Simulation summary

[r²SCAN + T-matrix and Boltzmann transport] 3C-SiC (F-43m), In on C's site, charge +2, 3 unpaired electrons, no free-carrier scattering (remark: this method missed its lab check on dopants that give free carriers; the defect's scattering is probably a little low; leaves out scattering by the defect's spin or reorientation; may not be converged in the phonon mesh; rough, as it's largely extrapolated to long waves): lattice thermal conductivity at 300 K for a defect concentration of 1 × 10²¹ cm⁻³ = 53.6 W/(m·K)